First-principles data

With DFT-r2SCAN, we obtain for VAu6Cu (Pmmm) (remark: doubtful: the cells may be in different spin or electronic states, so their differences needn't come from the stated change) a DOS within ~0.4 eV of E_F of 0.615 states/eV per atom.

With r2SCAN+D3(BJ)-ATM, we obtain for substitutional P on the S site (P(S)) in tetragonal Ag2Bi2O2SSe (P4mm, #99) (1 out of 4) (remark: doubtful) a net μ_spin per cell of 0.943 Bohr magnetons.

With DFT-r2SCAN, we obtain for a neutral P vacancy (site 2 of 6) in Ga4P3As (Pm) (32-atom cell, from the pure elements) a formation energy E_f of 3.5 eV.

Calculations on hexagonal NbCrSi(10-10) (P-62m, #189) (thickness t = 22.8 Å) with DFT-PBEsol yield a DOS within ~0.2 eV of E_F of 0.594 states/eV per atom, a spin polarization near the Fermi level of -0.59 % and a largest atomic spin magnetic moment of 1.704 Bohr magnetons.

With PET-OMat-S (machine-learned potential), we obtain for tetragonal ordered Ta2Ge0.5Si0.5 (P4/mcc, #124) a lowest Γ-point phonon frequency excluding acoustic modes (imaginary reported as negative) of 97.37 cm-1.

With SevenNet-l3i5 (machine-learned potential), we obtain for orthorhombic NiCuAl (Cmcm, #63) (remark: doubtful: it relaxed to a cell whose proportions differ from the given one's by over 8%) a lowest Γ-point phonon frequency excluding acoustic modes (imaginary reported as negative) of 47.52 cm-1.

With DFT-r2SCAN, we obtain for a sheet of monoclinic ZrV2SnSe8 (C2, #5) (1-layer) a vacuum work function of 5.9 eV.

With DFT-r2SCAN, we obtain for substitutional Ga on the P site (Ga(P)) in orthorhombic Mg2PN3 (Cmc21, #36) (1 out of 6) a lattice parameter a of 9.802 Å, a b of 5.695 Å, a c-axis lattice parameter of 4.765 Å, a ⟨d_NN⟩ (dopant site, 4-fold coordination) of 1.891 Å and a relative change in volume per atom of 2.790 %.

Calculations on tetragonal MgYGe (I4/mmm, #139) with PET-OMAD-S (machine-learned potential) yield a lowest Γ-point phonon frequency excluding acoustic modes (imaginary reported as negative) of 93.85 cm-1.

Calculations on a sheet of rhombohedral CrMn3Te8 (R-3m, #166) (thickness of 2 layers) with rVV10 yield a DOS within ~0.2 eV of E_F of 0.393 states/eV per atom, a spin polarization near the Fermi level of 24.59 % and a largest atomic spin magnetic moment of 3.110 Bohr magnetons.

Calculations on tetragonal Ti5SbP2 (I4/mcm, #140) with PBEsol+DMFT yield a largest paramagnetic-state d-shell local moment at long times of 0.122 Bohr magnetons and a highest instantaneous on-site magnetic moment of the d electrons of 1.664 Bohr magnetons.

With HISS, we obtain for a neutral vacant Nb site (Va(Nb)) in tetragonal Nb2In (I4/mmm, #139) (supercell of 27 atoms) a DOS within ~0.4 eV of E_F of 0.515 states/eV per atom.